Relaxed structures from a DFT study of interstitial C at the 30° Shockley partial in C (Fd-3m)

They can include metastable forms and reference structures, such as a clean host or a free molecule. Learned potentials proposed many of the starting structures, and made any amorphous part.

The defect in the dipole's cell (C577, charge -2), relaxed in r2SCAN:
577
Lattice="13.4648 -12.3769 0.6472 12.7765 12.3769 -0.4994 0 0 10.0687" pbc="T T T"
C 7.856 5.916 -0.16
C 10.811 3.853 -0.052
C 15.176 3.868 -0.05
C 7.857 4.354 -0.149
C 16.614 4.393 -0.091
C 12.253 5.911 -0.053
C 16.606 5.92 -0.097
C 9.327 6.431 -0.101
C 13.707 6.425 -0.053
C 18.052 6.438 -0.144
C 9.338 7.983 -0.083
C 9.401 1.783 -0.019
C 13.774 1.805 0.013
C 10.846 2.311 -0.013
C 15.207 2.329 -0.015
C 12.264 4.37 -0.043
C 13.716 7.964 -0.039
C 10.814 8.489 -0.04
C 15.167 8.474 -0.05
C 10.853 10.032 0.005
C 15.191 10.012 -0.013
C 12.328 10.547 0.029
C 8.115 -0.292 0.134
C 12.401 -0.258 0.092
C 9.507 0.238 0.08
C 13.835 0.261 0.074
C 15.417 -2.297 0.196
C 8.141 -1.853 0.203
C 16.889 -1.756 0.219
C 18.391 -4.354 0.345
C 6.735 -3.939 0.302
C 6.734 -2.454 0.297
C 5.278 -4.425 0.363
C 19.867 -3.828 0.432
C 20.387 0.519 0.36
C 19.866 -2.224 0.455
C 3.849 -1.858 0.462
C 21.398 -1.766 0.595
C 3.884 -0.28 0.556
C 2.504 0.252 0.619
C 21.62 -0.213 0.713
C 19.16 0.043 0.747
C 2.627 1.816 0.739
C 25.882 -0.262 0.759
C 24.466 0.266 0.783
C 4.128 2.317 0.806
C 20.3 1.947 0.912
C 21.702 2.429 0.922
C 4.16 3.862 0.871
C 21.701 3.935 0.971
C 5.643 4.356 0.99
C 8.606 3.84 1.148
C 18.782 4.422 1.089
C 18.778 5.938 1.096
C 7.125 6.435 1.069
C 6.024 -0.436 1.2
C 7.182 1.744 1.159
C 15.944 1.816 1.249
C 8.638 2.294 1.193
C 17.368 2.337 1.183
C 13 3.857 1.225
C 17.346 3.881 1.161
C 10.069 4.365 1.185
C 14.446 4.374 1.211
C 10.06 5.912 1.175
C 14.434 5.912 1.2
C 11.524 6.426 1.201
C 15.881 6.427 1.177
C 11.535 7.97 1.218
C 15.886 7.958 1.187
C 12.998 8.482 1.231
C 14.582 -0.251 1.349
C 11.657 0.253 1.339
C 16.014 0.274 1.327
C 11.592 1.796 1.271
C 13.034 2.316 1.26
C 13.033 10.024 1.273
C 14.49 10.539 1.274
C 11.751 -10.541 1.364
C 13.206 -10.027 1.376
C 13.239 -8.483 1.422
C 14.701 -7.973 1.446
C 10.359 -7.944 1.449
C 13.238 -3.855 1.449
C 13.206 -2.314 1.418
C 10.288 -1.814 1.419
C 14.651 -1.796 1.419
C 10.227 -0.271 1.364
C 7.345 0.202 1.352
C 10.36 -6.418 1.467
C 14.714 -6.428 1.471
C 7.454 -5.932 1.545
C 11.804 -5.906 1.455
C 16.18 -5.918 1.511
C 7.449 -4.414 1.547
C 11.792 -4.371 1.451
C 16.176 -4.368 1.51
C 8.886 -3.88 1.49
C 8.861 -2.344 1.462
C 6.007 -1.908 1.545
C 19.119 -6.457 1.64
C 4.554 -3.913 1.648
C 17.646 -3.85 1.569
C 17.639 -2.3 1.561
C 20.599 -4.384 1.727
C 4.57 -2.391 1.665
C 22.077 -3.874 1.812
C 19.159 -1.848 1.766
C 4.736 0.213 1.792
C 22.106 -2.325 1.864
C 23.601 -1.819 1.919
C 1.783 -0.27 1.858
C 0.367 0.258 1.89
C 19.155 -0.359 2.013
C 23.697 -0.253 2.018
C 22.269 0.282 2.04
C 4.863 1.764 2.061
C 22.358 1.849 2.152
C 6.384 2.245 2.309
C 19.522 2.346 2.279
C 6.384 3.819 2.298
C 19.509 3.887 2.303
C 20.958 4.409 2.259
C 18.098 1.798 2.447
C 7.859 4.349 2.37
C 16.619 4.383 2.429
C 7.858 5.907 2.361
C 16.608 5.917 2.42
C 9.327 6.427 2.418
C 18.054 6.437 2.374
C 9.339 7.98 2.437
C 9.393 1.781 2.502
C 13.774 1.802 2.531
C 10.843 2.308 2.506
C 15.209 2.322 2.505
C 10.809 3.851 2.466
C 15.178 3.862 2.468
C 12.264 4.369 2.474
C 12.253 5.911 2.464
C 13.708 6.425 2.464
C 13.717 7.966 2.478
C 10.812 8.488 2.478
C 15.171 8.477 2.466
C 10.848 10.032 2.524
C 15.202 10.017 2.502
C 12.32 10.547 2.545
C 13.911 -10.551 2.622
C 11.034 -10.022 2.646
C 12.403 -0.26 2.607
C 16.708 -0.269 2.643
C 9.468 0.239 2.61
C 13.833 0.258 2.591
C 15.383 -10.036 2.652
C 11.063 -8.479 2.69
C 15.421 -8.494 2.707
C 12.516 -7.969 2.69
C 12.526 -6.428 2.711
C 9.626 -5.921 2.74
C 13.98 -5.916 2.723
C 9.616 -4.388 2.736
C 13.97 -4.375 2.72
C 11.056 -3.865 2.709
C 15.423 -3.863 2.742
C 11.026 -2.325 2.68
C 15.387 -2.324 2.709
C 8.118 -1.835 2.725
C 12.461 -1.804 2.662
C 16.829 -1.808 2.739
C 8.024 -0.301 2.662
C 16.896 -7.992 2.763
C 8.179 -6.445 2.776
C 16.91 -6.443 2.789
C 6.715 -3.898 2.824
C 6.7 -2.353 2.819
C 18.073 0.225 2.759
C 18.381 -5.939 2.867
C 5.274 -4.417 2.882
C 18.385 -4.388 2.869
C 19.874 -3.897 2.975
C 19.878 -2.379 3
C 3.883 -1.857 2.977
C 21.391 -1.816 3.13
C 3.987 -0.301 3.061
C 2.548 0.246 3.118
C 21.501 -0.256 3.284
C 25.86 -0.262 3.271
C 20.12 0.302 3.298
C 24.435 0.263 3.299
C 2.637 1.81 3.251
C 4.132 2.308 3.319
C 4.162 3.857 3.386
C 20.212 1.83 3.491
C 21.648 2.353 3.451
C 21.667 3.89 3.492
C 5.644 4.35 3.508
C 18.787 4.394 3.598
C 18.781 5.922 3.603
C 7.128 6.423 3.596
C 7.16 1.736 3.687
C 8.631 2.287 3.713
C 17.371 2.332 3.712
C 8.603 3.836 3.668
C 13 3.856 3.741
C 17.347 3.871 3.675
C 10.068 4.362 3.703
C 14.446 4.373 3.727
C 10.06 5.911 3.693
C 14.434 5.91 3.717
C 11.523 6.426 3.719
C 15.881 6.425 3.692
C 11.535 7.97 3.735
C 15.884 7.955 3.705
C 12.998 8.482 3.747
C 11.659 0.252 3.848
C 11.592 1.796 3.786
C 15.94 1.807 3.769
C 13.033 2.315 3.777
C 13.032 10.025 3.786
C 14.491 10.54 3.786
C 11.736 -10.546 3.883
C 13.197 -10.029 3.893
C 13.233 -8.487 3.939
C 13.196 -2.321 3.937
C 10.289 -1.816 3.931
C 14.635 -1.805 3.939
C 10.233 -0.271 3.871
C 14.557 -0.258 3.877
C 7.27 0.201 3.937
C 15.973 0.255 3.861
C 10.34 -7.971 3.967
C 14.697 -7.976 3.964
C 10.347 -6.434 3.985
C 14.709 -6.433 3.988
C 11.796 -5.917 3.973
C 16.173 -5.925 4.029
C 11.785 -4.378 3.969
C 16.165 -4.38 4.027
C 8.885 -3.884 4
C 13.231 -3.862 3.967
C 8.862 -2.346 3.973
C 18.877 -0.254 3.992
C 7.454 -5.942 4.05
C 7.449 -4.42 4.051
C 17.627 -3.868 4.082
C 17.594 -2.325 4.051
C 19.064 -1.804 4.133
C 19.119 -6.465 4.161
C 4.551 -3.918 4.17
C 4.561 -2.399 4.201
C 5.982 -1.905 4.155
C 20.601 -4.404 4.252
C 22.079 -3.88 4.337
C 22.109 -2.328 4.391
C 23.6 -1.821 4.44
C 1.788 -0.271 4.362
C 4.658 0.22 4.374
C 0.364 0.258 4.394
C 5.969 -0.433 4.522
C 23.689 -0.256 4.537
C 22.264 0.272 4.575
C 4.842 1.774 4.59
C 22.347 1.833 4.675
C 6.378 2.256 4.831
C 19.514 2.363 4.833
C 6.381 3.822 4.817
C 19.507 3.891 4.828
C 20.951 4.406 4.778
C 7.859 4.349 4.89
C 16.618 4.385 4.943
C 7.858 5.907 4.881
C 16.607 5.915 4.934
C 9.328 6.428 4.938
C 18.054 6.427 4.886
C 9.401 1.782 5.016
C 13.77 1.802 5.049
C 18.102 1.83 4.976
C 10.846 2.31 5.022
C 15.207 2.322 5.021
C 10.811 3.852 4.982
C 15.177 3.863 4.983
C 12.264 4.37 4.991
C 12.253 5.911 4.981
C 13.707 6.425 4.98
C 9.34 7.981 4.957
C 13.715 7.965 4.994
C 10.814 8.489 4.997
C 15.166 8.475 4.982
C 10.851 10.034 5.042
C 15.19 10.013 5.019
C 13.909 -10.551 5.134
C 12.392 -0.261 5.129
C 16.73 -0.248 5.138
C 9.507 0.237 5.114
C 13.821 0.256 5.113
C 18.154 0.271 5.148
C 12.324 10.548 5.062
C 11.025 -10.027 5.163
C 15.384 -10.038 5.166
C 11.057 -8.485 5.207
C 15.421 -8.495 5.222
C 12.512 -7.971 5.206
C 12.523 -6.43 5.228
C 13.978 -5.917 5.24
C 13.968 -4.375 5.237
C 11.053 -3.866 5.227
C 11.021 -2.326 5.199
C 15.384 -2.318 5.225
C 8.141 -1.854 5.238
C 12.455 -1.806 5.181
C 16.829 -1.796 5.246
C 8.115 -0.293 5.168
C 16.897 -7.993 5.279
C 8.177 -6.443 5.291
C 16.909 -6.441 5.306
C 9.622 -5.923 5.256
C 9.613 -4.388 5.252
C 6.735 -3.943 5.335
C 15.421 -3.861 5.259
C 6.734 -2.456 5.33
C 18.382 -5.933 5.382
C 5.279 -4.431 5.394
C 18.38 -4.373 5.378
C 19.857 -3.848 5.459
C 19.849 -2.274 5.451
C 3.849 -1.857 5.495
C 21.376 -1.775 5.642
C 3.883 -0.281 5.588
C 2.503 0.252 5.65
C 25.868 -0.262 5.786
C 21.506 -0.221 5.837
C 24.441 0.265 5.817
C 2.627 1.816 5.772
C 4.128 2.317 5.84
C 4.16 3.863 5.906
C 21.659 2.377 5.981
C 21.676 3.902 6.01
C 5.643 4.356 6.026
C 20.235 0.412 6.122
C 20.236 1.868 6.069
C 18.785 4.409 6.118
C 18.78 5.93 6.121
C 7.122 6.442 6.105
C 6.024 -0.436 6.232
C 7.182 1.743 6.194
C 8.638 2.293 6.229
C 17.37 2.354 6.225
C 8.607 3.839 6.184
C 17.344 3.887 6.188
C 10.069 4.364 6.22
C 14.444 4.377 6.242
C 10.061 5.912 6.21
C 14.433 5.914 6.232
C 11.524 6.426 6.236
C 15.88 6.431 6.206
C 15.885 7.96 6.217
C 11.59 1.796 6.305
C 15.942 1.817 6.284
C 13.031 2.316 6.294
C 12.998 3.858 6.258
C 11.536 7.97 6.252
C 12.999 8.482 6.264
C 13.035 10.025 6.305
C 14.492 10.539 6.305
C 11.738 -10.545 6.398
C 13.2 -10.029 6.408
C 10.225 -0.272 6.399
C 14.568 -0.253 6.387
C 18.94 -0.198 6.369
C 7.345 0.202 6.387
C 11.654 0.252 6.375
C 15.994 0.269 6.364
C 13.235 -8.486 6.455
C 10.344 -7.963 6.484
C 14.699 -7.974 6.48
C 10.351 -6.429 6.502
C 14.711 -6.43 6.505
C 11.798 -5.914 6.49
C 16.176 -5.918 6.545
C 11.787 -4.376 6.486
C 16.169 -4.369 6.543
C 8.885 -3.882 6.523
C 13.233 -3.859 6.484
C 8.86 -2.345 6.496
C 13.199 -2.317 6.455
C 10.287 -1.815 6.455
C 14.64 -1.798 6.455
C 7.454 -5.937 6.576
C 7.449 -4.417 6.578
C 17.633 -3.847 6.594
C 17.603 -2.295 6.552
C 6.007 -1.908 6.578
C 19.065 -1.743 6.596
C 19.118 -6.455 6.676
C 4.554 -3.913 6.679
C 4.57 -2.391 6.697
C 20.594 -4.365 6.756
C 22.075 -3.864 6.85
C 4.736 0.214 6.825
C 22.101 -2.308 6.901
C 1.786 -0.269 6.886
C 0.372 0.26 6.918
C 23.606 -1.813 6.957
C 23.721 -0.25 7.069
C 22.305 0.287 7.107
C 4.863 1.765 7.095
C 22.368 1.851 7.194
C 6.385 2.246 7.344
C 6.384 3.822 7.332
C 20.958 4.422 7.297
C 19.519 2.413 7.352
C 19.507 3.924 7.355
C 7.858 4.353 7.404
C 7.856 5.918 7.394
C 16.604 5.929 7.447
C 18.052 6.445 7.402
C 9.392 1.781 7.536
C 18.102 1.867 7.468
C 10.843 2.308 7.541
C 15.204 2.332 7.534
C 10.809 3.852 7.5
C 15.174 3.872 7.497
C 12.263 4.37 7.508
C 16.612 4.407 7.453
C 12.253 5.912 7.498
C 9.327 6.432 7.452
C 13.708 6.427 7.498
C 9.338 7.986 7.469
C 13.718 7.967 7.512
C 10.815 8.489 7.511
C 15.172 8.478 7.499
C 15.204 10.018 7.535
C 12.402 -0.258 7.644
C 16.751 -0.226 7.633
C 9.467 0.24 7.645
C 13.831 0.261 7.626
C 18.173 0.318 7.552
C 13.772 1.807 7.564
C 10.856 10.031 7.556
C 12.329 10.547 7.578
C 13.915 -10.549 7.652
C 11.038 -10.018 7.682
C 15.386 -10.034 7.684
C 11.066 -8.476 7.724
C 15.424 -8.49 7.74
C 12.518 -7.965 7.723
C 12.528 -6.425 7.744
C 11.057 -3.863 7.744
C 11.027 -2.324 7.716
C 15.396 -2.306 7.741
C 12.462 -1.802 7.699
C 8.023 -0.301 7.696
C 16.899 -7.987 7.797
C 8.182 -6.437 7.808
C 16.912 -6.433 7.823
C 9.627 -5.917 7.773
C 13.983 -5.911 7.757
C 9.617 -4.385 7.769
C 13.974 -4.368 7.755
C 15.43 -3.851 7.777
C 8.118 -1.834 7.759
C 16.844 -1.774 7.757
C 18.384 -5.921 7.898
C 5.274 -4.413 7.911
C 18.384 -4.354 7.893
C 6.715 -3.895 7.856
C 6.7 -2.352 7.851
C 19.857 -3.821 7.97
C 19.853 -2.238 7.96
C 3.884 -1.857 8.01
C 3.989 -0.3 8.094
C 21.38 -1.757 8.155
C 2.551 0.247 8.151
C 25.888 -0.261 8.301
C 24.484 0.266 8.328
C 2.639 1.812 8.284
C 21.553 -0.195 8.355
C 4.133 2.31 8.352
C 4.164 3.862 8.419
C 21.68 2.408 8.495
C 21.689 3.926 8.528
C 5.645 4.358 8.54
C 20.238 1.96 8.574
C 18.78 4.444 8.63
C 18.777 5.949 8.636
C 7.122 6.449 8.618
C 7.16 1.737 8.721
C 8.63 2.288 8.747
C 17.355 2.404 8.715
C 8.602 3.839 8.701
C 17.336 3.915 8.691
C 10.067 4.364 8.736
C 10.059 5.913 8.726
C 15.879 6.429 8.726
C 15.884 7.958 8.739
C 18.89 -0.138 8.776
C 11.593 1.797 8.821
C 15.94 1.835 8.792
C 13.033 2.317 8.811
C 13 3.858 8.775
C 14.444 4.377 8.76
C 14.433 5.913 8.751
C 11.524 6.426 8.753
C 11.536 7.97 8.769
C 13 8.482 8.782
C 13.036 10.025 8.821
C 14.495 10.54 8.821
C 11.759 -10.538 8.912
C 13.209 -10.023 8.924
C 10.234 -0.269 8.906
C 14.579 -0.245 8.9
C 11.66 0.253 8.883
C 16.004 0.286 8.873
C 20.267 0.498 8.864
C 13.241 -8.48 8.972
C 14.703 -7.969 8.997
C 10.355 -7.949 9.001
C 10.357 -6.42 9.019
C 14.716 -6.424 9.022
C 11.804 -5.907 9.007
C 11.792 -4.37 9.004
C 8.887 -3.879 9.034
C 13.24 -3.853 9.002
C 8.863 -2.343 9.007
C 13.208 -2.312 8.973
C 10.29 -1.813 8.966
C 14.655 -1.789 8.973
C 7.27 0.202 8.972
C 7.456 -5.927 9.083
C 16.181 -5.912 9.062
C 7.45 -4.411 9.084
C 16.178 -4.36 9.061
C 17.644 -3.833 9.113
C 17.621 -2.275 9.072
C 19.062 -1.702 9.116
C 19.119 -6.449 9.19
C 4.55 -3.916 9.204
C 4.561 -2.398 9.235
C 5.982 -1.904 9.189
C 20.595 -4.355 9.273
C 22.078 -3.863 9.362
C 22.107 -2.314 9.412
C 1.796 -0.27 9.398
C 4.657 0.22 9.409
C 0.378 0.26 9.43
C 23.617 -1.818 9.466
C 5.969 -0.432 9.556
C 23.77 -0.253 9.559
C 22.403 0.277 9.591
C 4.842 1.775 9.624
C 22.407 1.869 9.701
C 19.513 2.494 9.84
C 6.381 3.825 9.849
C 20.964 4.445 9.813
C 18.073 1.929 9.936
C 6.377 2.258 9.863
C 19.504 3.967 9.864
C 18.135 0.423 9.962
C 16.77 -0.203 10.15
C 13.917 -10.549 10.168
C 11.058 -10.008 10.193
C 15.388 -10.035 10.2
C 11.076 -8.467 10.24
C 12.524 -7.96 10.24
C 11.026 -2.321 10.232
C 12.462 -1.801 10.215
C 15.425 -8.491 10.256
C 16.9 -7.988 10.312
C 8.185 -6.42 10.326
C 12.532 -6.42 10.262
C 16.914 -6.434 10.339
C 9.63 -5.908 10.291
C 13.987 -5.908 10.274
C 9.617 -4.38 10.287
C 13.98 -4.364 10.272
C 11.058 -3.859 10.261
C 15.439 -3.845 10.295
C 18.386 -5.922 10.415
